First-principles data

Q: What does HSE06 on r²SCAN geometries give for a Zn atom (bonded to 4 O; 3.69 Å from the defect) at an O vacancy (charge +2; the missing O was bonded to 4 Zn; nearest metals Zn at 2.1 Å, Zn at 2.6 Å, Zn at 2.7 Å, Zn at 2.8 Å and Zn at 3.4 Å) in amorphous gallium-zinc oxide (1:5 Ga:Zn) (remark: such values missed their lab check; a learned potential made the glass)?
A: The ⁶⁷Zn quadrupole coupling constant (C_Q) is -19.6 MHz.

Q: What does HSE06 give for the nitrogen-tantalum pair (NO–TaHf) in monoclinic HfO2 (charge +1, spin 1/2, on the O site with 3 Hf at a mean 2.08 Å, about C1 symmetry, nucleus: O with 3 Hf at 2.05 to 2.13 Å, 2.79 Å from the atom with the most spin) (remark: this charge is never the stable one)?
A: The ¹⁷O isotropic hyperfine coupling constant is -6.40 MHz, the A_dip(¹⁷O) (A∥ = A_iso + 2A_dip) is -4.20 MHz, the Voronoi spin population of the atom is 0.024 electrons, the s-projected spin magnetization within the atom's PAW sphere is 0.001 electrons and the p-projected spin magnetization within the atom's PAW sphere is 0.020 electrons.

Q: What does r²SCAN on HSE06 geometries give for substitutional ruthenium on the titanium site (RuTi) in rutile TiO2 (charge +2, spin 1, about C2 symmetry, nucleus: O with 1 Ru at 1.84 Å and 2 Ti at 2.12 to 2.13 Å, 1.84 Å from the atom with the most spin, mean of 2 alike) (remark: in a test radical the isotropic part was over 25% off the all-electron value)?
A: The ¹⁷O isotropic hyperfine coupling constant is -3.68 MHz and the A_dip(¹⁷O) (A∥ = A_iso + 2A_dip) is -9.84 MHz.

Task: estimate the HSE06 result for substitutional silver on the silicon site (AgSi) in beta-Si3N4 (charge -1, spin 1, about Cs symmetry, nucleus: Si with 4 N at 1.67 to 1.74 Å, 3.2 Å from the atom with the most spin) (remark: the isotropic part lacks core polarization).
Answer: Si-29 contact hyperfine constant 5.72 MHz and anisotropic ²⁹Si hyperfine constant b (A∥ = a + 2b) -0.99 MHz

Q: What does RPBE on rescaled PBEsol geometries give for cleavage through a sheet of interstitial H in the (110) plane of cubic Fe [Im-3m, no. 229] (4.55 H per nm² or 1 per 4 primitive cells of the plane, neutral cell, cut between atomic planes 1.97 Å apart) (remark: not checked against measurements)?
A: The relaxed work of separation W_sep (both surfaces combined) is 3.81 J/m^2.

Task: estimate the r²SCAN result for an O atom (bonded to 3 Zn; 3.21 Å from the defect) at an O vacancy (charge 0; the missing O was bonded to 4 Zn; nearest metals Zn at 1.6 Å, Zn at 1.7 Å, Zn at 1.8 Å, Zn at 2.0 Å and Zn at 3.4 Å) in amorphous indium-zinc oxide (1:5 In:Zn) (remark: not checked against measurements; a learned potential made the glass; with the core hole its sign may differ).
Answer: initial-state O 1s core-level binding energy shift relative to the O average in the defect-free film -0.37 eV and initial-state O 1s core-level binding energy shift relative to the same atom in the defect-free structure 0.11 eV

Task: estimate the harmonic transition-state theory on RPBE//rev-vdW-DF2 result for the surface reaction HCOOH* → HCO* + OH* on the (111) facet of Ir precovered with 1.9 acac nm⁻² (1.61 nm² cell, acac: acetylacetonate).
Answer: base-10 logarithm of the forward reaction rate constant in s⁻¹ at 200 °C 6.1, base-10 logarithm of the forward reaction rate constant in s⁻¹ at 300 °C 7.0, base-10 logarithm of the forward reaction rate constant in s⁻¹ at 400 °C 7.7 and lg(k_rev/s⁻¹) at 300 °C, site-normalised, unit coverages 8.5

Q: What does GGA-PBEsol give for rock-salt CaO with 4 Zn for Ca in 16 formula units (one quasi-random cell, stress-free, space group P1, pseudocubic axes a ≤ b ≤ c) (remark: the same calculation in PBEsol on the r2SCAN+rVV10 structure missed its lab check; functionals give different space groups)?
A: The optical dielectric constant along the a axis is 4.24, the ion-clamped dielectric constant along b is 4.19 and the optical permittivity ε∞ along c is 4.19.